According to DFT-HSE06, MgSSe₄TeZn₅ (Cm, #8) (remark: doubtful: it includes the strain energy of another functional's geometry) has an energy of mixing from MgZn5S2Se4 and MgZn5Te2Se4 in the Cm structure of 18.79 meV/atom.